We ran DFT-PBEsol on t-HfO2:Y (P42/nmc) with 6.25% Y on the cation sublattice and 1.56% charge-compensating V_O on the O sublattice (Hf30Y2O63 SQS supercell, one configuration, matched to the polar phase's (111) plane at 0% biaxial strain, own lowest-energy orientation) (remark: not checked against measurements; the tetragonal cell is distorted, and is tetragonal only on average) and found that its ε_∞ (mean) is 5.08. We ran RPBE on r²SCAN+rVV10 geometries on single Cu atom on freestanding h-BN monolayer with a 21.8° tilt grain boundary of pentagon-heptagon (5-7) pairs containing N-N bonds (remark: the same calculation in r2SCAN+rVV10 missed its lab check) and found that its binding energy at the most stable site, relative to the free atom (positive = bound) is 0.33 eV, its ΔE_TS for atom permeation, referenced to the gas-phase atom is 1.72 eV, its energy relative to an adatom on the pristine sheet at its deepest site is -0.45 eV and its energy at the through-sheet saddle point with respect to an adatom on the defect-free sheet is 1.61 eV. We ran HSE06+D3(BJ)//r²SCAN+rVV10 on Ir_6 cluster on the clean GaN(10-10) surface (most stable cluster geometry obtained, surface reaction not included) (remark: the same calculation in r2SCAN+rVV10 missed its lab check; a larger cell may hold a lower, longer shape; rests on an intact structure that is metastable against reacting with the surface; the program warned about an electronic state; the flat form isn't level) and found that its energy gain per atom on clustering of isolated adatoms (positive if clustering is favourable) is 1.59 eV, its mean adsorption energy per atom relative to free atoms (positive = exothermic) is 5.15 eV and its energy cost of dividing into two surface-bound clusters with 4 and 2 atoms is 2.32 eV. We ran ωB97M-V//ωB97X-D3(BJ) on the ionizing electron–W(CO)4 collision producing W(CO)3 + CO⁺ + 2e in the gas phase (remark: not checked against measurements) and found that its minimum energy thermochemically required for the reaction at 0 K is 16.02 eV.